Crystal & Symmetry & System & Functional & Remark & Strain energy [meV/atom] \\
\hline
Mo1 Ta1 Te4 & P$\bar{6}$m2 & +2% biaxial (0001) strain at constant perpendicular cell length & rev-vdW-DF2 & doubtful & 8.950 \\